{"compound": "Ta3Se4S2", "system": "atomically thin sheet", "method": "MACE-MPA-0 (machine-learned potential)", "remark": "doubtful: the cell and its end members may not have kept one structure", "mixing enthalpy ΔH_mix with respect to TaS2 and TaSe2 in the same 2D structure [meV per atom]": -1.071}
{"compound": "Ta3SeS5", "system": "atomically thin sheet", "method": "PBEsol", "remark": "doubtful: the cell and its end members may not have kept one structure", "mixing enthalpy ΔH_mix with respect to TaS2 and TaSe2 in the same 2D structure [meV per atom]": -2.533}